{"compound": "HfFeAl", "space_group": "Amm2, No. 38", "system": "element: H", "method": "r2SCAN", "mean hydrogen binding energy at interstitial sites [eV]": 0.30, "relative volume change on filling with hydrogen [%]": 2.9, "hydrogen uptake in atoms per formula unit": 0.5}